When fluorite-type CoSi2 in Fm-3m is calculated with DFT (PBE), the electronic DOS in a window of about ±0.4 eV centered on the Fermi energy is 0.360 states/eV per atom.
When InW in Pm-3m is calculated with DFT (PBEsol), the electronic DOS in a window of about ±0.4 eV centered on the Fermi energy is 0.966 states/eV per atom.
When a neutral Au vacancy in Au3Cu in Pm-3m (32-atom cell) is calculated with DFT (PBEsol), the electronic DOS in a window of about ±0.4 eV centered on the Fermi energy is 0.279 states/eV per atom.
When the neutral Zr self-interstitial in rocksalt CZr in #225 (54-atom supercell) is calculated with AM05, the electronic DOS in a window of about ±0.4 eV centered on the Fermi energy is 0.211 states/eV per atom.
When CHfNNb in #123 (ε_biaxial = +1.5%, strain plane (001) in the ordered-cell basis) is calculated with DFT (PBEsol), the electronic DOS in a window of about ±0.4 eV centered on the Fermi energy is 0.355 states/eV per atom.
We ran DFT (PBEsol) on Ag3Au5 in I4/mmm and found that its electronic DOS in a window of about ±0.4 eV centered on the Fermi energy is 0.267 states/eV per atom.
We ran DFT (LDA) on a neutral Y vacancy defect in P4TlY3 in #221 (32-atom supercell) and found that its electronic DOS in a window of about ±0.4 eV centered on the Fermi energy is 0.267 states/eV per atom.
When AgAl3 in P4/mmm (under -1% of biaxial strain in the (001) plane) is calculated with DFT (LDA), the electronic DOS in a window of about ±0.4 eV centered on the Fermi energy is 0.344 states/eV per atom.
When MoSSe3Ti in #156 is calculated with PBE+D3(BJ), the electronic DOS in a window of about ±0.4 eV centered on the Fermi energy is 0.273 states/eV per atom.
We ran LDA (VWN) on AlMoTi2 in #225 (remark: doubtful: the average over energy may be far from the value at the Fermi level itself, and can even change the other way) and found that its electronic DOS in a window of about ±0.4 eV centered on the Fermi energy is 0.688 states/eV per atom.
When a neutral Pd vacancy defect (next to 3 Ag, 3 Pd and 5 Sn) in AgPd2Sn2 in #156 (30-atom supercell) is calculated with rev-vdW-DF2, the electronic DOS in a window of about ±0.4 eV centered on the Fermi energy is 0.340 states/eV per atom.
We ran DFT (r2SCAN) on a neutral Ti vacancy defect in NOTiZr in #160 (28-atom supercell) and found that its electronic DOS in a window of about ±0.4 eV centered on the Fermi energy is 0.346 states/eV per atom.
When Sb2SiZn in #160 is calculated with DFT (PBE), the electronic DOS in a window of about ±0.4 eV centered on the Fermi energy is 0.245 states/eV per atom.
When Sb substituting for Nb in MoNbS4 in #51 (1-in-4 replacement) is calculated with GFN1-xTB (tight binding) (remark: doubtful: it relaxed to a cell whose proportions differ from the given one's by over 8%), the electronic DOS in a window of about ±0.4 eV centered on the Fermi energy is 0.583 states/eV per atom.
When B substituting for C in CHf2In MAX phase in #194 (25% B substitution) is calculated with PW91, the electronic DOS in a window of about ±0.4 eV centered on the Fermi energy is 0.352 states/eV per atom.
We ran MS2 on Ga5N2Sb3 in #5 and found that its electronic DOS in a window of about ±0.4 eV centered on the Fermi energy is 0.037 states/eV per atom.
When a neutral Hg vacancy in MgHg2N2 in P-3m1 (35-atom cell) is calculated with MS2, the electronic DOS in a window of about ±0.4 eV centered on the Fermi energy is 0.407 states/eV per atom.
We ran rev-vdW-DF2 on Li substituting for Ag in AgCuAl2 in P4mm (12.5% Li) and found that its electronic DOS in a window of about ±0.4 eV centered on the Fermi energy is 0.338 states/eV per atom.
We ran rSCAN on MoN2Ru in #194 and found that its electronic DOS in a window of about ±0.4 eV centered on the Fermi energy is 0.732 states/eV per atom.
When a neutral Ge interstitial in Si2CGe in R3m (28-atom cell) is calculated with DFT (PBE), the electronic DOS in a window of about ±0.4 eV centered on the Fermi energy is 0.193 states/eV per atom.
When ordered Sn0.125Si0.875 in #156 is calculated with DFT (r2SCAN), the electronic DOS in a window of about ±0.4 eV centered on the Fermi energy is 0.071 states/eV per atom.
When B substituting for C (site 3 of 3) in C5GeSi6 in #25 (10% B substitution) is calculated with PBE+D3(BJ), the electronic DOS in a window of about ±0.4 eV centered on the Fermi energy is 0.051 states/eV per atom.
We ran GFN1-xTB (tight binding) on a neutral Se vacancy (site 1 of 4) in NbW3Se8 in Pmm2 (24-atom cell) and found that its electronic DOS in a window of about ±0.4 eV centered on the Fermi energy is 0.457 states/eV per atom.
We ran rSCAN on B2 AlCo (remark: doubtful) and found that its electronic DOS in a window of about ±0.4 eV centered on the Fermi energy is 0.388 states/eV per atom.